{"formula": "La6Cu2SiGeSe14", "sg": "P3", "xc": "HISS+SOC", "La₃CuSiSe₇–La₃CuGeSe₇ mixing energy (P63 endmembers as reference) [meV/atom]": 0.143}